DFT results

Si(111) with H termination away from the reaction site, reaction SiH3Cl(g) → SiH2Cl* + H* (dissociative adsorption) at two neighbouring top atoms (bare Si and bare Si), 1.15 nm² surface cell / r2SCAN+rVV10 / R(Si-Si) in the transition-state geometry, new bond: 2.96 Å / d(H–Si) at the TS (bond formed): 2.16 Å / TS bond length of the Si–H bond that is cleaved: 1.54 Å / lower bound on the magnitude of the imaginary frequency at the transition state: 204 cm-1